formula, symmetry, functional, remark, mixing enthalpy with respect to Cc Li2SiSe3 and Cc Li2SiS3 [meV per atom]
Li4Si2SeS5, "P1, #1", DFT (LDA), doubtful: it includes the strain energy of another functional's geometry, -2.600